Simulation summary

* a-GeSe, reaction Ge-Ge + H2O → Ge-OH + H-Ge of one molecule with one Ge-Ge bond, typical-bond average, N = 3: r2SCAN+rVV10 (remark: this method missed its lab check on reaction energies; a learned potential made the glass; many such bonds gave no path; at some sites the attacked bond doesn't fully break; at some sites it includes a lasting rearrangement of the glass) E(product) − E(empty glass) − E(free molecule) 0.82 eV
* bare Al(100) surface, one impact of a neutral 25 eV Ar atom, at normal incidence, aiming point 0.1 Å from the highest Al atom, line of incidence 0.10 Å from surface Al and 1.90 Å from Al at a depth of 2.1 Å, substrate at 0 K, depths relative to the highest substrate atom, positive into the substrate: r2SCAN molecular dynamics (remark: one trajectory, not a mean) projectile depth after 1.2 fs -3.87 Å, projectile depth after 7.1 fs -3.22 Å, projectile depth after 13 fs -2.57 Å, projectile depth after 19.1 fs -1.92 Å, projectile depth after 26 fs -1.30 Å, projectile depth after 27.5 fs -1.22 Å
* Ba-deficient perovskite BaZrO₃ with 1 Ba-site vacancy and 1 Ba-site Zr per 8 f.u., minimum-energy configuration among those tried, full stress relaxation, space group 25, pseudocubic axes a ≤ b ≤ c, no domain walls, at 0 K, fixed strain: LDA (remark: not checked against measurements; the cell is polar, so this may be a frozen ferroelectric's response) relative permittivity εr in the b direction from the D–E chord between ±1 MV/cm 33.4, b-axis polarization induced by an electric field of 1 MV/cm 2.87 μC/cm2, energy storage density at 1 MV/cm along b 1.43 J/cm³
* amorphous In-Ga-Zn oxide (In:Ga:Zn = 1:4:1), O atom (bonded to 2 In and 1 Ga; 3.49 Å from the defect) at an O vacancy (charge +2; the missing O was bonded to 1 In and 2 Ga; nearest metals In at 1.8 Å, Ga at 2.2 Å, Ga at 2.5 Å, In at 3.2 Å and Ga at 3.5 Å): r2SCAN (remark: not checked against measurements; a learned potential made the glass; includes a lasting rearrangement of the glass; without the cell's charged background, about 0.2 eV higher per unit of positive charge; with the core hole its sign may differ) initial-state oxygen 1s core-electron binding energy minus its mean value in the film without defects -0.24 eV, ΔEB(O 1s, initial state) with respect to the same site in the defect-free cell -0.37 eV
* amorphous SiO2 with 4.1 OH per nm², reaction O-H* + O-Fe(iPr-amd)* → (O)2Fe* + HiPr-amd (later ligand exchange; following O-H* + Fe(iPr-amd)2 → O-Fe(iPr-amd)* + HiPr-amd; the grafted Fe is bonded to one O of the surface; iPr-amd = N,N'-diisopropylacetamidinato), 1.45 nm² cell: r2SCAN+rVV10 (remark: may be largely strain; one patch of a glass that a learned potential made) zero-point energy correction to the reaction energy to the separated products 0.03 eV
* interstitial H near the interface of HfO2/SiO2 on Si0.75Ge0.25(001) strained to Si, 0.6 Å into the amorphous SiO2 from interface 4, the lower (001) face of Si0.75Ge0.25 against SiO2, bonded to 2 Si at charge +1, bonded to 1 Si at charge -1, Fermi level at the VBM of Si0.75Ge0.25, against H2 molecules: HISS (remark: one site in one model; not checked against measurements) ΔEf, charge state -1 1.94 eV
* Ge-I, point defect Mg_Ge, at the measured lattice, charge -1, spin 1/2, about Cs symmetry, nucleus: Ge with 4 Ge at 2.45 Å, 3.89 Å from the atom with the most spin: DD-PBE0 on HSE06 geometries (remark: not fully relaxed; probably depends on the cell's size; sensitive to the k-mesh; the isotropic part lacks core polarization) a_iso(⁷³Ge) -2.28 MHz, ⁷³Ge axial hyperfine parameter b (defined by A∥ = a + 2b) -1.56 MHz
* amorphous Ga₂O₃, Ga atom (bonded to 5 O; 3.06 Å from the defect) at an O vacancy holding one H (charge -1; as H on metal; the missing O was bonded to 3 Ga; nearest metals Ga at 1.9 Å, Ga at 1.9 Å, Ga at 2.0 Å, Ga at 2.6 Å and Ga at 3.2 Å): LAK on r2SCAN geometries (remark: such values missed their lab check; a learned potential made the glass; metals trap two of the electrons) ⁷¹Ga C_Q -15.6 MHz
* trigonal ZrS₂ (space group P-3m1, trigonal), mode I cleavage on (10-10), 1T polytype, cleaved between atomic planes 1.06 Å apart, S-terminated on both sides: r2SCAN+rVV10 rigid decohesion energy at an opening of 0.15 Å 0.068 J m⁻², rigid decohesion energy at an opening of 0.3 Å 0.229 J m⁻², rigid decohesion energy at an opening of 0.45 Å 0.435 J m⁻², rigid decohesion energy at an opening of 0.53 Å 0.552 J m⁻², rigid decohesion energy at an opening of 0.6 Å 0.654 J m⁻², rigid decohesion energy at an opening of 0.8 Å 0.932 J m⁻²
* bare W(110) surface, one impact of a neutral 25 eV O atom, incidence along the surface normal, lateral distance 0.87 Å to an W atom at the top and 0.84 Å to an W atom 2.1 Å below the top, slab temperature 0 K: PBEsol molecular dynamics (remark: not checked against measurements; one trajectory, not a mean) exit energy of the reflected O 17.41 eV, fraction of incident energy retained by the reflected O 69.6 %
* As on the Ga site near the interface of Al₂O₃ on As-terminated In₀.₅Ga₀.₅As(001), 5.4 Å toward the In₀.₅Ga₀.₅As interior from interface 2, at the lower, As-terminated (001) face of In₀.₅Ga₀.₅As against Al₂O₃, 4 As neighbour shell: HSE06 (remark: one site in one model) total spin moment in charge state +2 0.00 μ_B, minimum bond length at the As atom (As–As bond), charge state +2 2.491 Å, IAO-based partial atomic charge on As at total charge +2 0.32 e
* tetragonal HfSiO₄ (space group I4₁/amd, tetragonal), nearest-neighbor Si_Hf–F_O pair, charge +2, spin 1/2, about C1 symmetry, nucleus: O with 1 Si at 1.64 Å and 2 Hf at 2.15 to 2.23 Å, 2.55 Å from the atom with the most spin: HSE06 ¹⁷O HFC principal value Aii (lowest in magnitude) 0.40 MHz, oxygen-17 hyperfine interaction tensor eigenvalue with the middle absolute value 0.94 MHz, principal component of A(¹⁷O) with the largest absolute value -48.9 MHz, A_iso^core(¹⁷O) 13.7 MHz
* tetragonal TaAl₃ (space group I4/mmm, tetragonal), D0₂₂-type, tensile strain along [111] with all other stress components relaxed: r2SCAN (remark: past the first instability in r2SCAN) bond distance r_Ta–Al (bond with the largest elongation, ε_tensile = 15%) 3.204 Å, bond distance r_Ta–Al (bond with the largest elongation, ε_tensile = 17.5%) 3.261 Å, bond distance r_Ta–Al (bond with the largest elongation, ε_tensile = 20%) 3.318 Å, bond distance r_Ta–Al (bond with the largest elongation, ε_tensile = 22.5%) 3.375 Å, bond distance r_Ta–Al (bond with the largest elongation, ε_tensile = 25%) 3.433 Å, bond distance r_Ta–Al (bond with the largest elongation, ε_tensile = 27.5%) 3.491 Å
* distorted cubic TaN(100) without adsorbates, O atom (bonded to Ru, and to Ta of the surface; one of 4 alike) of intact adsorbed RuO4, θ = 0.65 nm⁻²: r2SCAN+rVV10 (remark: the thin slab distorts; the surface is metastable, as it has a lower form; partly dissociated, with a bond stretched by over 18%; may be in another magnetic state; a bond of the surface opens) d(O–Ru) 2.06 Å, length of the O-Ta bond to the substrate 1.81 Å, height z (z = 0 at the top heavy atom of the adsorbate-free surface) 1.7 Å
* MeOH adsorbed on GaN(10-10), with one NH2 on each top Ga and one H on each top N, intact molecule, surface coverage 1.01 nm^-2: r2SCAN+rVV10 (remark: not checked against measurements) adsorption energy, negative when adsorption is favourable -0.68 eV
* the gas-phase dissociative electron attachment e⁻ + BH2(NiPr2) → BH(NiPr2)⁻ + H: ωB97M-V//ωB97X-D3(BJ) (remark: not checked against measurements) thermochemical onset at 0 K 4.52 eV